Q: What does transition-state theory on RPBE with r2SCAN+rVV10's prefactor give for an individual Al adatom on W(110) at +3% (tensile) in-plane biaxial strain (remark: not checked against measurements)?
A: The rate per path of hopping in the easiest direction (25 °C) is 2700 s⁻¹, the rate per path of hopping in the easiest direction (100 °C) is 190000 s⁻¹, the rate per path of hopping in the easiest direction (250 °C) is 2.5e+07 s⁻¹ and the rate per path of hopping in the easiest direction (400 °C) is 3.8e+08 s⁻¹.